Within GGA-PBEsol, SnGeSi2O8 (Cmm2) is found to have a bulk modulus B0 of 244 GPa. hexagonal InPd₃ (P6₃/mmc) was studied in GGA-PBEsol, where its bulk modulus B0 equals 172 GPa. CdMgZn3S2Te3 (Cm) was studied in GGA-PBEsol, where its bulk modulus B0 equals 53 GPa. orthorhombic ordered Rb₀.₅Li₀.₅TaO₃ (Pmm2) was studied in GGA-PBEsol, where its bulk modulus B0 equals 165 GPa. hexagonal Sc₂GeC (P6₃/mmc) was studied in GGA-PBEsol, where its bulk modulus B0 equals 109 GPa. hexagonal ordered Ba₀.₅Sr₀.₅As (P6̄m2) was studied in vdW-DF3-opt1, where its bulk modulus B0 equals 40 GPa. Within PBEsol+D3, tetragonal MgGa₂S₄ (magnesium thiogallate) (P4̄2m) is found to have a bulk modulus B0 of 51 GPa. Within MACE-MPA-0 (machine-learned potential), Ba2CoAgC (P4/mmm) is found to have a bulk modulus B0 of 44 GPa.